KCuCdS2 (space group I-4m2) by r2SCAN => density 4.16 g/cm³, energy above competing phases 75 meV/atom, cohesive energy 3.13 eV/atom
Y2Rh3PtSi4 (space group P4/nmm) by r2SCAN => magnetic moment 0.00 μB per atom
Hg3Te2S (space group Imm2, no. 44) by HSEsol => density 7.99 g/cm³, energy above competing phases 19 meV/atom
YBCO-124 (Ba2YCu4O8) by r2SCAN => formation energy -1.90 eV per atom